- tetragonal (P42/nmc) Hf0.5Zr0.5O2 with Ge on 9.38% of the cation sites, stress-free, one quasi-random Zr15Hf14Ge3O64 cell: DFT (PBEsol) (remark: not checked against measurements) pseudocubic short-axis length 5.039 Å, b_pc (a_pc ≤ b_pc ≤ c_pc) 5.044 Å, longest pseudocubic axis 5.195 Å